Q: What does r2SCAN+rVV10 give for a freestanding HfO2 membrane with (111) faces and 2 cation layers, derived from the monoclinic P21/c polymorph (relaxed in-plane lattice parameters, as-cut surface areas, clean surfaces) (remark: not checked against measurements; the film left that phase as it relaxed, and what it became depends on the search)?
A: The ⟨M–O⟩ bond length of 3-coordinated surface O atoms is 2.14 angstrom, the average Bader charge of surface O_3c is -1.33 e, the ⟨M–O⟩ bond length of 4-coordinated surface O atoms is 2.14 angstrom and the average Bader charge of surface O_4c is -1.33 e.

Task: estimate the r2SCAN+rVV10 result for an unsupported (011) nanosheet comprising 8 cationic layers of antipolar Pbca-ZrO2 (Miller indices referred to a 10.1 × 5.3 × 5.1 Å cell, 3 H2O adsorbed per 74 Å² surface cell on each side) (remark: not checked against measurements; sensitive to the arrangement of H).
Answer: average M–O_3c bond length at the higher-vacuum-level surface 2.13 angstrom, mean net atomic charge from Bader analysis for oxygen bonded to 3 cations at the surface with the higher vacuum energy level -1.32 e, average cation–OH bond length for OH coordinated to 1 cation on the higher-vacuum-level face 1.99 angstrom, average Bader charge q(OH) at sites with 1 nearest-neighbour cation on the face of higher vacuum level -0.67 e, average bond length of OH bonded to 2 cations on the surface with the higher vacuum level 2.18 angstrom and ⟨q_Bader⟩ for OH coordinated by 2 cations on the higher-E_vac surface -0.70 e

Task: estimate the r2SCAN+rVV10 result for a t-Hf0.5Zr0.5O2 (101) slab in vacuum (P42/nmc, 5 cation layers) ((hkl) in the 3.6 × 3.6 × 5.2 Å cell setting, Hf/Zr ordered in alternate planes, in-plane εxx = εyy = -3%, no adsorbates) (remark: not checked against measurements).
Answer: mean bond distance from O to its 3 nearest-neighbor cations at the surface the polarization points away from 2.19 angstrom, mean Bader charge qB of oxygen with 3 cation neighbours at the negatively polarised face -1.34 e, mean bond distance from O to its 4 nearest-neighbor cations at the surface the polarization points away from 2.19 angstrom and mean Bader charge qB of oxygen with 4 cation neighbours at the negatively polarised face -1.34 e

Task: estimate the r2SCAN+rVV10 result for a free-standing (001) film of 6 cation layers cut from anatase (I41/amd) TiO2 (2×2 cell, with 3 HF taken up on each face per 57 Å² cell) (remark: not checked against measurements).
Answer: ⟨M–O⟩ bond length of 3-coordinated surface O atoms 1.95 angstrom, average Bader charge of surface O_3c -1.18 e, average M–OH bond length for surface OH coordinated to 2 cations 2.12 angstrom, average Bader charge per surface OH group with 2 cation neighbors -0.62 e, average bond length of surface H2O bonded to 1 metal atom 2.12 angstrom and mean Bader charge of surface μ_1-H2O 0.08 e

Q: What does r2SCAN+rVV10 give for a freestanding 10-cation-layer (010) slab cleaved from bulk C2/m β-Ga2O3 (indexed with a = 12.2 Å, b = 3.0 Å, c = 5.8 Å, 3 × (O → 2 F) per 69 Å² surface cell on each side) (remark: not checked against measurements)?
A: The ⟨M–O⟩ bond length of 3-coordinated surface O atoms is 1.92 angstrom and the average Bader charge of surface O_3c is -1.28 e.

Q: What does r2SCAN+rVV10 give for a (0001) slab in vacuum with 6 cation layers cleaved from bulk wurtzite ZnO (space group P6_3mc) (2 by 2 cell, the positive face taking up 2 Cl⁻ and the negative face the same number of H⁺ for every 36 Å²) (remark: not checked against measurements)?
A: The mean bond distance from O to its 3 nearest-neighbor cations at the surface the polarization points away from is 1.89 angstrom, the mean Bader charge qB of oxygen with 3 cation neighbours at the negatively polarised face is -1.25 e, the average cation–OH bond length for 3-fold coordinated OH on the negative polar surface is 2.05 angstrom and the mean Bader charge of μ_3-OH on the face at the negative end of the polarization is -0.65 e.

Q: What does r2SCAN+rVV10 give for a free-standing (11-20) film of 4 cation layers cut from hexagonal (P-3m1) La2O3 (indices in the a, b, c = 3.9, 3.9, 6.1 Å setting, adsorbate-free) (remark: not checked against measurements)?
A: The ⟨M–O⟩ bond length of 3-coordinated surface O atoms is 2.36 angstrom, the average Bader charge of surface O_3c is -1.37 e, the ⟨M–O⟩ bond length of 4-coordinated surface O atoms is 2.50 angstrom and the average Bader charge of surface O_4c is -1.39 e.